Calculated properties

D019 GaMn$_{3}$ by PBEsol+DMFT (remark: not the ground state) => maximum PM-phase persistent d-shell moment 3.275 Bohr magnetons, instantaneous d-shell moment (maximum over sites) 3.502 Bohr magnetons
Al$_{3}$CoRu$_{2}$ (P4/mmm, tetragonal) by PBEsol+DMFT => maximum PM-phase persistent d-shell moment 0.136 Bohr magnetons, instantaneous d-shell moment (maximum over sites) 1.379 Bohr magnetons, quasiparticle mass renormalisation 1.246